{"compound": "Y2CoGe2", "space_group": "C2/m", "method": "DFT (PBE)", "volume [Å³/atom]": 19.9}
{"compound": "manganese cobalt tin arsenide (Mn3Co6Sn2As)", "space_group": "Cmmm", "method": "DFT (r2SCAN)", "formation energy [eV/atom]": -0.17}
{"compound": "intermetallic Co2Pt4Ga", "space_group": "C2/m", "system": "double counting: fixed, kelvin: 600", "method": "PBEsol+DMFT at 600 K with a fixed double counting", "magnetic ions' share of the states at the poorer edge of the gap by DMFT, taken as 0 if there is no gap or a wide band sets it [%]": 0.0, "mean lasting moment of the Co atoms by DMFT [μB]": 1.4}
{"compound": "Cs3AsF6", "space_group": "C2/m", "method": "DFT (r2SCAN)", "density [g/cm³]": 4.31, "cohesive energy [eV/atom]": 3.65}
{"compound": "lanthanum bismuth iodide (La2BiI2)", "space_group": "P-3m1", "method": "DFT (r2SCAN)", "volume [Å³/atom]": 41.9}
{"compound": "intermetallic Li2AgSn", "space_group": "Fm-3m", "method": "DFT (r2SCAN)", "formation energy [eV/atom]": -0.28}
{"compound": "rubidium potassium rhodium oxide (Rb6K3Rh2O9)", "space_group": "C2/m", "method": "DFT (r2SCAN)", "formation energy [eV/atom]": -1.24}
{"compound": "copper magnesium oxide (CuMgO2)", "space_group": "P4/mmm", "method": "r2SCAN+rVV10", "volume [Å³/atom]": 9.9}